1. Ca3EuTi8F40 (space group Cm): PBE0 (remark: the magnetic order is undecided) net spin moment 0.13 μB/atom
2. Ga2GeS (space group Pna21): r2SCAN formation energy per atom -0.37 eV atom⁻¹
3. (101̄2)-oriented Nb₁₀Ge₆C surface (space group P3̄1m): r2SCAN surface energy 2.06 J/m²
4. AgHC₂O₂ (space group P2₁/c): HSE06 calculated band gap E_g 3.05 eV
5. Hf₃₆CoSi₁₇C₁₈ (space group Amm2): r2SCAN density 10.69 g/cm³, decomposition energy ΔE_d (compound minus competing phases) 143 meV atom⁻¹, energy of cohesion 7.08 eV atom⁻¹, electronic DOS g(E_F) 0.34 per eV per atom
6. La₂Ir₂In (space group C2/c): r2SCAN bulk elastic modulus 93 GPa
7. ScCoC₂ (space group P4/nmm): r²SCAN+rVV10 density 5.35 g/cm³, decomposition energy ΔE_d (compound minus competing phases) 2 meV atom⁻¹, energy of cohesion 6.53 eV atom⁻¹, electronic DOS g(E_F) 0.11 per eV per atom
8. (100)-oriented Sc₅Ge₄ surface (space group Pnma): r2SCAN workfunction 3.69 eV